When the (110) facet of BiCa [P4/mmm] (t_film = 10.5 Å) is calculated with BEEF-vdW, the surface energy is 0.43 J/m2. We ran PET-OMat-S (machine-learned potential) on the (001) facet of AgCr₂S₄ [C2/m] (t_film = 10.5 Å) and found that its surface energy is 0.66 J/m2. When the (101) facet of W₂Ca₃N₆ [I4/mmm] (t_film = 11.4 Å) is calculated with LDA (remark: doubtful: it includes the strain energy of another functional's geometry), the surface energy is 1.40 J/m2. When the (100) facet of Cu₂YbSi₂ [I4/mmm] (t_film = 7.8 Å) is calculated with LDA (remark: doubtful: it includes the strain energy of another functional's geometry), the surface energy is 1.60 J/m2. We ran r2SCAN on the (110) facet of AlYO₃ [Pmc2₁] (t_film = 11.8 Å) and found that its surface energy is 1.58 J/m2. We ran PBEsol on the (100) facet of SnLaMg₂Ge [I4mm] (t_film = 11.0 Å) and found that its surface energy is 1.07 J/m2. When the (112̄0) facet of Al₂InB₂As₅ [R3m] (t_film = 5.7 Å) is calculated with r2SCAN+D3(BJ), the surface energy is 0.60 J/m2. When the (110) facet of PdRuAs [F4̄3m] (t_film = 12.1 Å) is calculated with r2SCAN+SOC (remark: doubtful: it includes the strain energy of another functional's geometry), the surface energy is 1.49 J/m2. We ran HSE06 on the (100) facet of In₂Pd [I4/mcm] (t_film = 9.8 Å) (remark: doubtful: it includes the strain energy of another functional's geometry) and found that its surface energy is 0.83 J/m2. We ran TM on the (010) facet of AlGa₂B₂As₅ [Cm] (t_film = 5.6 Å) (remark: doubtful: it includes the strain energy of another functional's geometry) and found that its surface energy is 0.87 J/m2. When the (100) facet of AgTi₃ [P4/nmm] (t_film = 7.2 Å) is calculated with HSE03 (remark: doubtful: it includes the strain energy of another functional's geometry), the surface energy is 1.84 J/m2. We ran PBEsol on the (110) facet of CaSr₃S₄ [P4/mmm] (t_film = 11.8 Å) and found that its surface energy is 0.43 J/m2. When the (100) surface of MgIr8 [I4/mmm] (8.2 Å film) is calculated with HSEsol (remark: doubtful: it includes the strain energy of another functional's geometry), the surface energy is 3.45 J/m2. When the (110) facet of AlCuIrNb [F4̄3m] (t_film = 4.3 Å) is calculated with LDA (remark: doubtful: it includes the strain energy of another functional's geometry), the surface energy is 2.44 J/m2. We ran r2SCAN on the (112̄0) facet of Bi₂ZrHf₃P₂ [P3m1] (t_film = 9.5 Å) and found that its surface energy is 1.51 J/m2. We ran HSE06 on the (100) surface of PdAuAgIn [I-4m2] (8.3 Å film) (remark: doubtful: it includes the strain energy of another functional's geometry) and found that its surface energy is 0.94 J/m2. When the (100) facet of GeSiCSn [Pmm2] (t_film = 16.2 Å) is calculated with PET-MAD-S 1.6 (machine-learned potential), the surface energy is 0.86 J/m2. When the (112̄0) facet of HgNa₂K₂As₂ [R3̄m] (t_film = 10.6 Å) is calculated with r2SCAN+D3(BJ)-ATM, the surface energy is 0.36 J/m2. We ran PET-MAD-S 1.6 (machine-learned potential) on the (112̄0) facet of TiZrAs₂ [P6₃mc] (t_film = 3.7 Å) and found that its surface energy is 1.19 J/m2. We ran HSE06 on the (100) facet of AgScTe₂ [P4̄2₁m] (t_film = 13.4 Å) and found that its surface energy is 0.36 J/m2. When the (001) facet of scheelite-type ReRbO₄ (t_film = 16.2 Å) is calculated with AM05, the surface energy is 0.12 J/m2. When the (001) surface of Y2SnTe4 [C2/m] (20.3 Å film) is calculated with HSE12s+SOC (remark: doubtful: it includes the strain energy of another functional's geometry), the surface energy is 0.88 J/m2. We ran HSE12s on the (100) surface of Sr2TiO3F2 [P4/nmm] (5.6 Å film) (remark: doubtful: it includes the strain energy of another functional's geometry) and found that its surface energy is 0.79 J/m2. We ran PBEsol on the (112̄0) facet of Ga₄ZnAs₄S [R3m] (t_film = 7.9 Å) and found that its surface energy is 0.63 J/m2. When the (100) facet of Ga₂BAs₂Sb [Imm2] (t_film = 9.7 Å) is calculated with HSE06, the surface energy is 0.71 J/m2. We ran r2SCAN+SOC on the (101) surface of Ca5Zn4Ga [P4/mmm] (14.2 Å film) (remark: doubtful: it includes the strain energy of another functional's geometry) and found that its surface energy is 0.89 J/m2. We ran r2SCAN+SOC on the (010) facet of SnY₄Te₄ [C2/m] (t_film = 6.4 Å) (remark: doubtful: it includes the strain energy of another functional's geometry) and found that its surface energy is 0.87 J/m2. We ran PET-OMat-S (machine-learned potential) on the (110) facet of Ni₂Sc₃Mg₂ [Cmmm] (t_film = 3.6 Å) and found that its surface energy is 1.24 J/m2. When the (101) facet of CoFe₂B₂ [P4/mbm] (t_film = 7.6 Å) is calculated with PET-OMat-S (machine-learned potential), the surface energy is 2.83 J/m2. When the (010) facet of Mo₂Si₃Ge [Amm2] (t_film = 4.6 Å) is calculated with PBEsol, the surface energy is 2.20 J/m2. We ran r2SCAN+rVV10 on the (010) surface of Mg2AgInSe4 [Cm] (10.6 Å film) and found that its surface energy is 0.51 J/m2. We ran EAM (force field) on the (11-20) surface of CoCu2Al3 [P3m1] (8.2 Å film) and found that its surface energy is 1.41 J/m2.